Calculated properties

With DFT-r2SCAN, we obtain for GaAl3As4 (gallium aluminum arsenide) (Cm) (strained +4.5% in shear between [001] and [010]) an electron effective mass m* of 0.17 mₑ.
With DFT-PBEsol, we obtain for Cs1 O8 P2 Sb1 (P-3) (-0.8% axial strain in the [0001] direction) an electron effective mass m* of 1.04 mₑ.
With DFT-PBE, we obtain for carobbiite (KF) an electron effective mass m* of 0.54 mₑ.
Calculations on BaSrZr2O6 (barium strontium zirconium oxide) (P4/mmm) ((001) plane strained biaxially by +3%) with TPSS yield an electron effective mass m* of 0.52 mₑ.
Calculations on GeSi13 (R3m) (-1% biaxial strain in the (0001) plane) with optB88-vdW yield an electron effective mass m* of 0.27 mₑ.
Calculations on a sheet of ZrMo2O8 (+2% biaxial strain in its plane) with DFT (LDA) yield an electron effective mass m* of 0.60 mₑ.
With DFT-r2SCAN, we obtain for Br2 H4 Mn1 O2 (C2/m) (+2% axial strain in the [010] direction) (remark: not the ground state; doubtful) an electron effective mass m* of 1.90 mₑ.
Calculations on Sr2ScTaO6 (strontium scandium tantalum oxide) (P4/mmm) with DFT-PBEsol (remark: doubtful) yield an electron effective mass m* of 0.43 mₑ.
With DFT-PBEsol, we obtain for spinel Ni2GeO4 ((001) plane strained biaxially by -0.75%) (remark: doubtful) an electron effective mass m* of 0.76 mₑ.
With DFT-PBEsol, we obtain for Ge5 N8 Sn1 (I-4) an electron effective mass m* of 0.15 mₑ.
With DFT-PBE, we obtain for As2 Cd1 O6 (P-31m) an electron effective mass m* of 0.24 mₑ.
Calculations on ilmenite MgSnO3 with DFT-PBEsol yield an electron effective mass m* of 0.29 mₑ.